First-principles data

Compound; Symmetry; Case; Theory; Remark; Result
EuAuSb; P63/mmc; 197Au Mössbauer spectrum; r2SCAN+rVV10; -; "gold quadrupole splitting Δ 3.66 mm/s; Vzz(Au) 34.5 ×10²¹ V/m²; Au-site field-gradient asymmetry parameter 0.00"
amorphous Fe78P12B10; -; -; DFT (r2SCAN); a learned potential made the glass; modulus of elasticity in tension 148.963 GPa
CoRh2Pt; I-4m2, No. 119; -; r2SCAN + SOC; -; "magnetic anisotropy constant K 1.79 MJ/m³; magnetic anisotropy ΔE 0.61 meV per magnetic atom; magnetocrystalline anisotropy field μ₀H_A 7.3 T; dimensionless magnetic hardness (κ) 2.43; theoretical (BH)_max 76 kJ/m³"
amorphous AlN; -; Ir on Al's site, mean over sites; hybrid DFT (HSE06); "this method missed its lab check in oxides; a learned potential made the glass; only 3 of 6 sites gave a value"; "ε_vert(+1→+2) − E_VBM -0.14 eV; energy separation from the vertical +1 → +2 level up to the conduction band edge 3.69 eV"
α-dilanthanum trisulfide; -; -; r2SCAN + SOC; The undoped crystal's own electrons and holes change the coefficient by 10 μV/K or more up to 10¹⁸ per cm³ at 900 K, and the second set's often at heavier doping and lower temperature too. Those values hang on the gap, and on giving electrons and holes the same relaxation time. r2SCAN usually makes a gap too narrow. HSE06 gives these bands a gap of 1.68 eV; undoped Seebeck coefficient at 600 K -580 μV/K
Ba2IrInN; P4/mmm; -; r2SCAN+rVV10; -; "magnitude of e²qQ/h at the Ir site 1157 MHz; highest NQR transition frequency for Ir 579 MHz; Vzz(In) 1.30 ×10²¹ V/m²; In-site field-gradient asymmetry parameter 0.65"
Cd2B2O5; P-1; Mn on Cd's site, site 2i at 0.25 0.78 0.63, in the growth that favours it most; r2SCAN with HSE06 band edges; -; defect formation energy ΔHD,q (q = 0, EF = EV) 0.05 eV
Ba4Bi2O; I4mm, No. 107; substitutional F on the O site; r2SCAN+rVV10 with HSE06 band edges; -; (+/0) charge transition level above the VBM 1.06 eV